DFT (LDA) gives GaAl₃BAs₅ (space group R3m) (remark: doubtful: it includes the strain energy of another functional's geometry) a heat of formation of -0.2 eV atom⁻¹. PET-OMat-S (machine-learned potential) gives SrRhZn (space group Pnma) (remark: without LO-TO splitting) a highest-frequency Γ mode without LO–TO splitting of 168 cm^-1. DFT-HSE06 gives a neutral barium interstitial (Baᵢ) in BaSi₂ (space group P6/mmm) (36-atom host supercell, Ba-rich regime) (remark: doubtful: it includes the strain energy of another functional's geometry) an E_form of 3.0 eV. DFT-r2SCAN gives Ag₂FeCuAs₂O₈ (space group P4̄) a magnetic moment of 0.4 μB/atom. HSEsol predicts that the (010) surface of Ca2AgCu2 (space group C2/c) (8.4 Å film) has a calculated E_gap of 0.0 eV. MACE-MPA-0 (machine-learned potential) predicts that TaTiW₄Re₈ (space group Amm2) has a Hill shear modulus of 105.4 GPa, a Young's modulus E in the Hill approximation of 286.2 GPa, a highest Gamma-point phonon wavenumber of the calculated cell of 267.3 cm^-1, a formation energy referenced to the I4mm phases of TiW₂Re₄ and TaW₂Re₄ of -2.205 meV/atom, a Poisson's ratio ν_H in the Hill approximation of 0.358 and a polycrystalline longitudinal elastic wave velocity v_l of 5.037 km s⁻¹. MS0 predicts that Y₄Ag (space group I4/m) has a density of states N(E) averaged over approximately E_F ± 0.4 eV of 1.272 states/eV per atom. DFT-r2SCAN gives the (110) surface of Heusler TiPd2Sn (space group Fm-3m) (9.0 Å film) an electron work function of 4.4 eV. OFR2 gives Ca3RuFe2O9 (space group P-3m1) a density of states N(E) averaged over approximately E_F ± 0.4 eV of 0.336 states/eV per atom, a spin polarisation of the electronic states near the Fermi level of 13.74 % and a largest atomic spin magnetic moment of 2.960 μB. r2SCAN+D3(BJ) gives a free-standing 2D crystal of Hf₃TiS₄Se₄ (space group Pm) (2 layers thick) an E_vac − E_VBM of 6.0 eV. DFT-r2SCAN gives Eu₂Ca₄Sn₅Pb₃ (space group C2) a heat of formation of -0.6 eV atom⁻¹. DFT-PBEsol predicts that Rb2AgCoCl6 (space group P-3m1) (remark: without LO-TO splitting) has a highest-frequency Γ mode without LO–TO splitting of 335 cm^-1. DFT (LDA) gives Hf substituting for Sb in SnSb2Te4 (space group R-3m) (1 in 8) (remark: doubtful: it includes the strain energy of another functional's geometry) a substitution energy E_sub of -1.1 eV. DFT-PBEsol predicts that ScZrRuIr (space group Imm2) has a compression modulus of 191 GPa. DFT-HSE06 predicts that phosphorus at the silver position (P_Ag) in chalcopyrite AgGaS₂ (space group I4̄2d) (1 of 10 replaced) (remark: doubtful: it includes the strain energy of another functional's geometry) has a substitution energy E_sub of 2.9 eV. PET-OMAD-S (machine-learned potential) predicts that Ca5Ag (space group P4/mmm) has a volume per atom of 35 Å3/atom. DFT-HSE06 gives chlorine at the fluorine position (Cl_F) (site 1 of 2) in post-perovskite NaCoF₃ (1 of 18 replaced) (remark: doubtful: the run may have ended in a false, metastable or unconverged electronic or spin state) a relative change in mean atomic volume of 5.108 %. DFT-r2SCAN gives Sc₃Ti₅N₈ (space group R3̄m) a density of states N(E) averaged over approximately E_F ± 0.4 eV of 0.351 states/eV per atom. DFT-HSE06 gives the (110) surface of VNiGa (space group I4mm) (11.3 Å film) a density of states N(E) averaged over approximately E_F ± 0.2 eV of 0.594 states/eV per atom. DFT-r2SCAN predicts that the (110) Sr₂Zn₃ surface (space group Cmce) (t_film = 9.9 Å) has an electron work function of 2.7 eV. DFT-r2SCAN gives the (11-20) surface of Ag2Cu7 (space group R-3) (4.6 Å film) a surface energy per unit area of 1.4 J/m^2. HSE12s gives the (110) FeCo₃Ni₂ surface (space group C2/m) (t_film = 9.6 Å) (remark: doubtful: the run may have ended in a false, metastable or unconverged electronic or spin state) an electron work function of 4.3 eV. DFT-r2SCAN gives the (110) Mn₅Fe₂Ni₃ surface (space group Cmmm) (t_film = 4.6 Å) (remark: doubtful: this method may have relaxed the cell to another structure than the given one) an electron work function of 4.1 eV. DFT-PBEsol predicts that mercury at the magnesium position (Hg_Mg) in MgLa₂Cu₄Si₃ (space group P4̄m2) (1 of 4 replaced) has a density of states N(E) averaged over approximately E_F ± 0.4 eV of 0.438 states/eV per atom. DFT-PBEsol predicts that SrCaZrPbO₆ (space group R3) has a C44 of 62.83 GPa, a highest Gamma-point phonon wavenumber of the calculated cell of 691.4 cm^-1, a formation energy referenced to the R3 phases of Ca₂ZrPbO₆ and Sr₂ZrPbO₆ of 8.978 meV/atom, a Poisson's ratio ν_H in the Hill approximation of 0.299, a polycrystalline longitudinal elastic wave velocity v_l of 5.883 km s⁻¹ and a transverse acoustic velocity v_T in polycrystalline form of 3.152 km s⁻¹. r2SCAN+rVV10 gives the (101̄0) TaRh₃ surface (space group P6₃/mmc) (t_film = 9.5 Å) (remark: doubtful: it includes the strain energy of another functional's geometry) a surface energy per unit area of 3.1 J/m^2. DFT-PBEsol predicts that Ga5Al3P5As3 (space group P1) has a calculated widest gap in the density of states around E_F of 0.435 eV and a calculated energy separation between the highest filled and lowest empty states of 0.435 eV. DFT-r2SCAN gives the (0001) Mg₃V₂O₈ surface (space group R3̄m) (t_film = 9.1 Å) a surface energy per unit area of 1.7 J/m^2. PET-MAD-S 1.6 (machine-learned potential) predicts that In₆Al₅GeP₁₀Sb₂ (space group Cm) (dopants far apart) has a pairwise interaction energy ΔE_int (positive = repulsive) of 0.158 eV. DFT-PBEsol predicts that the (101) Mn₂FeB₂ surface (space group P4/mbm) (t_film = 7.7 Å) has a magnetic moment of 1.0 μB/atom. DFT-r2SCAN gives a (11-20) film of In2CoNiSb2 (about 9 Å thick ({110} on the underlying cubic axes), with Cu for the outermost Co) a density of states N(E) averaged over approximately E_F ± 0.2 eV of 0.345 states/eV per atom. DFT-r2SCAN gives C substituting for B in Ti2TaB6 (space group P6/mmm) (1 in 18) a density of states N(E) averaged over approximately E_F ± 0.4 eV of 0.237 states/eV per atom.